DFT results

PBEsol run on GaAu2Mn [Fm-3m, cubic], uniaxial strain ∥ [110]: +2.4%, transverse dimensions constant (remark: doubtful: a reported test of magnetic order or of stability may not show what is said of it) finished: total energy per atom referenced to zero strain = 4.933 meV per atom
PET-OMAD-S+D3(BJ) (machine-learned potential) run on InNaRb2I4 [P2/m, monoclinic], +1.5% (100) biaxial strain, out-of-plane dimension fixed finished: total energy per atom referenced to zero strain = 2.078 meV per atom, mean in-plane stress (negative in compression) = 0.533 GPa
PET-OMAD-S (machine-learned potential) run on In2La3 [Immm, orthorhombic], (010)-plane biaxial strain: -1.2% finished: total energy per atom referenced to zero strain = 1.920 meV per atom, mean in-plane stress (negative in compression) = -0.863 GPa
PET-OMat-S (machine-learned potential) run on CoYLa [Immm, orthorhombic], +0.8% axial strain in the [100] direction finished: total energy per atom referenced to zero strain = 0.355 meV per atom, uniaxial tensile stress (negative in compression) = 0.532 GPa
r2SCAN run on LaLu3N2Se2F2 [Cm], +0.5% biaxial strain in the (010) plane finished: total energy per atom referenced to zero strain = 0.406 meV per atom, mean in-plane stress (negative in compression) = 0.680 GPa
MACE-MPA-0 (machine-learned potential) run on CsC2O2 [C2/m, monoclinic], uniaxial strain ∥ [010]: +2.4%, transverse dimensions constant (remark: doubtful: it relaxed to a cell whose proportions differ from the given one's by over 8%) finished: total energy per atom referenced to zero strain = 1.293 meV per atom, uniaxial tensile stress (negative in compression) = 0.810 GPa
PBEsol run on AlIn2ScN4 [R3m, rhombohedral], (0001)-plane biaxial strain: +2% finished: total energy per atom referenced to zero strain = 11.89 meV per atom, mean in-plane stress (negative in compression) = 8.566 GPa
PET-MAD-S 1.6 (machine-learned potential) run on Cu3Ba2S5 [Cmmm, orthorhombic], (001)-plane biaxial strain: +3% finished: total energy per atom referenced to zero strain = 19.88 meV per atom, mean in-plane stress (negative in compression) = 4.100 GPa
WC run on RhRbCs2Cl6 [Fm-3m, cubic], [110], [001] shear strain component = +1.5% finished: total energy per atom referenced to zero strain = 0.032 meV per atom, τ = 0.033 GPa
SevenNet-l3i5 (machine-learned potential) run on SnNi8 [I4/mmm, tetragonal], (001)-plane biaxial strain: +3% finished: total energy per atom referenced to zero strain = 10.69 meV per atom, mean in-plane stress (negative in compression) = 4.503 GPa
GFN1-xTB (tight binding) run on Zr3SSe5 [P3m1, trigonal], (0001)-plane biaxial strain: +1% (remark: doubtful: it relaxed to a cell whose proportions differ from the given one's by over 8%) finished: total energy per atom referenced to zero strain = 1.445 meV per atom, mean in-plane stress (negative in compression) = 0.953 GPa
optPBE-vdW run on Sn2Ca [P-3m1, trigonal], +4.5% axial strain in the [11-20] direction finished: total energy per atom referenced to zero strain = 5.730 meV per atom, uniaxial tensile stress (negative in compression) = 1.165 GPa
r2SCAN run on TlLiNa2I4 [Cmmm, orthorhombic], (010)-plane biaxial strain: -1% finished: total energy per atom referenced to zero strain = 0.854 meV per atom, mean in-plane stress (negative in compression) = -0.407 GPa
PBEsol run on NbRb2CsSe3Te [Cm, monoclinic], +2% axial strain in the [010] direction finished: total energy per atom referenced to zero strain = 0.617 meV per atom, uniaxial tensile stress (negative in compression) = 0.250 GPa
OFR2 run on YHOSe [P2_1/m, monoclinic], (001)-plane biaxial strain: -4.5% finished: total energy per atom referenced to zero strain = 30.43 meV per atom, mean in-plane stress (negative in compression) = -6.652 GPa
r2SCAN run on Sn2CN4 [Aea2, orthorhombic], +1.2% axial strain in the [001] direction finished: total energy per atom referenced to zero strain = 0.740 meV per atom, uniaxial tensile stress (negative in compression) = 1.035 GPa
MACE-MPA-0+D3(BJ) (machine-learned potential) run on Te2Se [R3m, rhombohedral], (0001)-plane biaxial strain: -3% finished: total energy per atom referenced to zero strain = 11.09 meV per atom, mean in-plane stress (negative in compression) = -2.094 GPa
PBEsol run on hcp Au [P63/mmc], +1% uniaxial strain along [11-20] (remark: doubtful: the k-mesh, or the interpolation on it, may be too coarse) finished: total energy per atom referenced to zero strain = 0.719 meV per atom, uniaxial tensile stress (negative in compression) = 1.324 GPa
r2SCAN run on Au2SbAsS4 [P1, triclinic], (010)-plane biaxial strain: -1% finished: total energy per atom referenced to zero strain = 0.463 meV per atom, mean in-plane stress (negative in compression) = -0.290 GPa
PBEsol run on Zn4MgSe3Te2 [Cm, monoclinic], (001)-plane biaxial strain: -1% finished: total energy per atom referenced to zero strain = 1.267 meV per atom, mean in-plane stress (negative in compression) = -0.808 GPa
MACE-MPA-0 (machine-learned potential) run on Zn3CuTe4 [P-43m, cubic], (110)-plane biaxial strain: +1% finished: total energy per atom referenced to zero strain = 1.240 meV per atom, mean in-plane stress (negative in compression) = 0.681 GPa
r2SCAN run on Sc3In2Al2N7 [R-3m], +2% biaxial strain in the (0001) plane, other dimensions held finished: total energy per atom referenced to zero strain = 14.35 meV per atom, mean in-plane stress (negative in compression) = 10.15 GPa
EAM (force field) run on Co5AlTa2 [C222, orthorhombic], +1.2% axial strain in the [100] direction finished: total energy per atom referenced to zero strain = 1.184 meV per atom, uniaxial tensile stress (negative in compression) = 2.386 GPa
r2SCAN run on rock-salt GaN [Fm-3m], +2% uniaxial strain along [001], other dimensions held finished: total energy per atom referenced to zero strain = 4.066 meV per atom, uniaxial tensile stress (negative in compression) = 6.712 GPa